DFT results

formula	space group	case	functional	remark	energy of substitution [eV]
niobium aluminum antimonide (Nb$_{2}$AlSb$_{3}$)	P$\bar{4}$m2, tetragonal	substitutional silicon on the antimony site (8-fold site), 1 in every 24 substituted	DFT-r2SCAN	-	-0.59
Ge2Si	C2221	Al substituting for Ge (site 2 of 3), 1 in 32	MACE-MPA-0 (machine-learned potential)	-	0.04
stannite Cu$_{2}$HgSiTe$_{4}$	-	substitutional platinum on the copper site, 1 in every 8 substituted	GAM	-	0.43
Cs3LaI6	P42/m	Br substituting for I (5-fold site), 1 in 24	vdW-DF3-opt2	doubtful: it includes the strain energy of another functional's geometry	-0.44